Fr3RbCuAg3 (space group #69) by BEEF-vdW (remark: doubtful: it includes the strain energy of another functional's geometry) => mixing energy relative to Fr3RbAg4 and Fr3RbCu4 in the Pmmm structure 1.524 meV/atom